| Formula | Space group | System | Functional | Formation energy per atom [eV atom⁻¹] |
|---|---|---|---|---|
| TlTiB | Cmcm, orthorhombic | - | r2SCAN | -0.4 |
| Hf3NaN4 | P6_3/mmc, hexagonal | - | r2SCAN | -1.7 |
| Ir11TcCa12 | P-31m, trigonal | - | r2SCAN | -0.3 |
| TaCo2Zn | Fm-3m | - | r2SCAN | -0.2 |
| Pt9Rh7Ta4 | P4/mmm, tetragonal | - | r2SCAN | -0.6 |
| NaHf3TaC3S2 | R3m | - | r2SCAN | -1.3 |
| Zr32BC24N7 | P4/mmm, tetragonal | - | r2SCAN | -1.2 |
| Mo3BaLi2Na2O12 | I4_1/acd, tetragonal | ISPIN = 1 | r2SCAN | -2.4 |